* Pd3CuAgSb in Pmmm, 1 + 1 superlattice: mBEEF (remark: doubtful: it includes the strain energy of another functional's geometry) E_f -0.28 eV per atom
* Lu4Sb2BiAs in No. 166, 1 + 1 superlattice: revTPSS (remark: doubtful: it includes the strain energy of another functional's geometry) E_f -1.23 eV per atom
* Sc6Ru4FeCo in No. 123, 2 + 2 superlattice: DFT (r2SCAN) (remark: doubtful: it includes the strain energy of another functional's geometry) E_f -0.42 eV per atom
* W2RuAg in P4/mmm: RPA@r2SCAN E_f 0.47 eV per atom
* Ti2In in Cmcm: PET-OMat-S (machine-learned potential) E_f -0.15 eV per atom
* V2CoIrNi2Si6 in No. 7, 2 + 2 superlattice: DFT (PBEsol) E_f -0.50 eV per atom
* Cu3Ag3In2 in R-3m, 1 + 1 superlattice: DFT (LDA) (remark: doubtful: it includes the strain energy of another functional's geometry) E_f 0.06 eV per atom
* Sr6Sn2O in No. 164: DFT (PBEsol) E_f -1.02 eV per atom